Formula & Space group & Theory & Remark & ΔH$_{f}$ [eV per atom] \\
\hline
As$_{2}$CdP$_{2}$SnSr$_{4}$ & Pm & optB88-vdW & doubtful: it includes the strain energy of another functional's geometry & -0.91 \\
HfTiAu & P4/nmm & MACE-MPA-0 (machine-learned potential) & - & -0.38 \\